rMS-RPBEl predicts that LaCoIr (space group Imma) (remark: doubtful: it includes the strain energy of another functional's geometry) has an energy of mixing from LaIr2 and LaCo2 in the Fd-3m structure of -5.643 meV/atom.